{"formula": "otherwise H-covered Ge(001)-2×1", "case": "reaction SiH2Cl* + H* → SiH2* + HCl(g) (elimination from an adsorbed fragment; the group's Cl leaves with the other site's H) at the two atoms of one dimer (Ge-SiH2Cl and Ge-H), 2.56 nm² cell", "xc": "transition-state theory on RPBE//r2SCAN+rVV10", "remark": "not checked against measurements; a lower path may exist", "log10(k/s⁻¹) from the start of the reaction path at 300 °C": -7.8, "log10(k/s⁻¹) from the start of the reaction path at 400 °C": -4.6, "log10(k/s⁻¹) from the start of the reaction path at 500 °C": -2.2}
{"formula": "α-cristobalite SiO2(101) with 4.9 single silanols per nm²", "case": "reaction O-Zr(NEtMe)3* + N2H4 → O-Zr(NEtMe)2(NHNH2)* + HNEtMe (co-reactant's ligand exchange; following O-H* + Zr(NEtMe)4 → O-Zr(NEtMe)3* + HNEtMe; the grafted Zr is bonded to one O and one OH of the surface), 1.63 nm² cell", "xc": "transition-state theory on rev-vdW-DF2//r2SCAN+rVV10", "remark": "r2SCAN+rVV10 missed its lab check on barriers; a barrierless path may exist; a higher saddle may lie on the way; a lower path may exist", "log10 surface reaction rate constant (s⁻¹, from the adsorbed state, 100 °C)": 3.0, "log10 surface reaction rate constant (s⁻¹, from the adsorbed state, 200 °C)": 5.0, "log10 surface reaction rate constant (s⁻¹, from the adsorbed state, 300 °C)": 6.2, "log10 surface reaction rate constant (s⁻¹, from the adsorbed state, 400 °C)": 7.1}
{"formula": "Si(100)-2×1 fully terminated by H–Si–Si–H dimers", "case": "reaction Si-H* + Ge2H6 → Si-GeH3* + GeH4 (ligand exchange on a hydrogen-ended surface; GeH3 = germyl), simulation cell of area 1.18 nm²", "xc": "transition-state theory on rev-vdW-DF2//r2SCAN+rVV10", "remark": "not checked against measurements", "log10 surface reaction rate constant (s⁻¹, from the adsorbed state, 300 °C)": -5.6, "log10 surface reaction rate constant (s⁻¹, from the adsorbed state, 400 °C)": -2.9}
{"formula": "NH2/NH-terminated β-Si3N4(0001) (6.0 NH2/nm², 6.0 NH/nm²)", "case": "etch step (*N)2(*NH)Sn(NH2) + HF(g) → (*N)2(*NH)SnF + NH3(g) (HF replacing NH2; Sn in place of the reacting Si atom), in-plane cell area of 1.50 nm²", "xc": "transition-state theory on r2SCAN+rVV10", "remark": "this method missed its lab check on barriers", "log10 of the elementary-step rate constant in s⁻¹ from the adsorbed state at T = 25 °C": 7.5, "log10 of the elementary-step rate constant in s⁻¹ from the adsorbed state at T = 250 °C": 9.7, "log10 of the elementary-step rate constant in s⁻¹ from the adsorbed state at T = 600 °C": 10.9}